Formula, Space group, Method, E_f [eV atom⁻¹]
HgCdCl2, R-3m, r2SCAN+rVV10, -1.0
La3Pd2Pt7, No. 166, r2SCAN, -1.0
V4Fe3Co, P4/mmm, r2SCAN, -0.1
Ca3Mg2Cu, No. 63, r2SCAN, 0.0
Ba3Ga5, P63/mmc, r2SCAN, -0.5
YAu2Ga, No. 194, r2SCAN, -0.7
TlGdP2S6, No. 4, r2SCAN+rVV10, -0.9
Pr4Ni7In8, Cmmm, r2SCAN, -0.4
La2PdSn6, No. 38, r2SCAN, -0.6
Na2SrCdAs2, No. 26, r2SCAN+rVV10, -0.8
CoCuGe, No. 129, r2SCAN, 0.0
YCu6Ga6, No. 71, r2SCAN, -0.3
Mg2Pd3Pt, Cmmm, r2SCAN, -0.6
HfTi2AuN, No. 123, r2SCAN, -1.1
MgRuIrO6, No. 163, r2SCAN, -1.4
TiAuIn, No. 194, r2SCAN, -0.3